Calculated properties

When a Zn atom (bonded to 5 O; 2.81 Å from the defect) at an O vacancy holding one H (charge -1; as H on metal; the missing O was bonded to 3 In and 1 Zn; nearest metals Zn at 1.7 Å, In at 2.0 Å, In at 2.3 Å, In at 2.3 Å and Zn at 3.0 Å) in amorphous InGaZnO4 is calculated with HSE06 on r²SCAN geometries (remark: such values missed their lab check; a learned potential made the glass; it may ionize in a larger cell; metals trap two of the electrons, and in HSE06 such forms are almost never as stable as charge +1), the ⁶⁷Zn C_Q is 25.1 MHz.